DFT results

Na2BiSbO4 in C2; DFT (PBE); smallest interatomic separation 1.995 Å
Ir2SbAsS2 in P2_1; DFT (PBEsol); smallest interatomic separation 2.374 Å
MnSbS2Br in C2/m; DFT (PBEsol); smallest interatomic separation 2.458 Å
GeSiN2O in P2_1; DFT (PBEsol); smallest interatomic separation 1.635 Å
HfZrO4 (HZO) in P2_1; DFT (PBEsol); smallest interatomic separation 2.033 Å
YScIn2N4 in Cm; DFT (PBEsol); smallest interatomic separation 2.218 Å
TaNbW2 in C2/c; DFT (PBE); smallest interatomic separation 2.792 Å
Ga2NAs in C2/m; DFT (PBEsol); smallest interatomic separation 1.949 Å
ScTaO4 in C2/m; DFT (PBEsol); smallest interatomic separation 1.833 Å
rock-salt lithium chloride (001) in Fm-3m, 12.7 Å thick film; DFT (PBEsol) (remark: doubtful); smallest interatomic separation 2.438 Å
NaH in Fm-3m, (001) surface, 7.2 Å film; r2SCAN meta-GGA (remark: doubtful); smallest interatomic separation 2.372 Å
TaNb3V2C6 in C2/m; DFT (PBEsol); smallest interatomic separation 2.075 Å
monoclinic HfO2 in P21/c; r2SCAN meta-GGA; smallest interatomic separation 2.041 Å
Te2Se in C2; DFT (PBEsol); smallest interatomic separation 2.706 Å
Ba2LaNbO6 in C2/m; DFT (PBE); smallest interatomic separation 2.019 Å
TaNb2N3 in Cm; DFT (PBEsol); smallest interatomic separation 2.201 Å
In4AlAs5 in Cm; DFT (PBE); smallest interatomic separation 2.489 Å
InGaS3 in C2/m; r2SCAN meta-GGA; smallest interatomic separation 2.268 Å
TiGeSi in C2/c; DFT (PBEsol); smallest interatomic separation 2.556 Å
arsenopyrite-type FeSbS; DFT (PBEsol); smallest interatomic separation 2.180 Å
thortveitite-type magnesium pyroarsenate; r2SCAN meta-GGA; smallest interatomic separation 1.681 Å
M-type LuTaO4 in C2/c; DFT (PBE); smallest interatomic separation 1.870 Å
GaAl3S6 in Cm; DFT (PBEsol); smallest interatomic separation 2.232 Å
TaPO in P2_1/c; DFT (PBE); smallest interatomic separation 2.002 Å
VMoPt4 in C2/m; DFT (PBE); smallest interatomic separation 2.712 Å
IrCu5Al4 in C2/m; DFT (PBEsol); smallest interatomic separation 2.398 Å
B4N3P in Cm; r2SCAN meta-GGA; smallest interatomic separation 1.560 Å
SnGeO4 in P2_1/c; DFT (PBEsol); smallest interatomic separation 1.871 Å
titanium dioxide(B); DFT (PBEsol); smallest interatomic separation 1.763 Å
PtNi4 in C2/m; DFT (PBEsol); smallest interatomic separation 2.436 Å
TaReSi4 in C2/m; DFT (PBE); smallest interatomic separation 2.635 Å
MoRuNi in C2/m; r2SCAN meta-GGA; smallest interatomic separation 2.566 Å